Simulation summary

At the r2SCAN level, ordered NbGa0.5Al0.5 (P21/m) shows a states at the Fermi level of 0.25 per eV per atom.
According to r2SCAN, WMoCo2P4 (P-6m2) has a states at the Fermi level of 0.46 per eV per atom.
According to r2SCAN, Ca3Cd2In (Cmmm) has a states at the Fermi level of 0.54 per eV per atom.
According to r2SCAN, Mg8Sn (I4/mmm) has a states at the Fermi level of 0.38 per eV per atom.
At the r2SCAN level, La2MgPd4Ga3 (P-4m2) shows a states at the Fermi level of 0.63 per eV per atom.
At the r2SCAN level, SrMoCoP2 (I-4m2) shows a states at the Fermi level of 0.64 per eV per atom.
At the r2SCAN level, La6NiRh2 (P21/c) shows a states at the Fermi level of 1.05 per eV per atom.
At the r2SCAN+U level, Ba4YbMn3O12 (R-3m) shows a states at the Fermi level of 0.16 per eV per atom.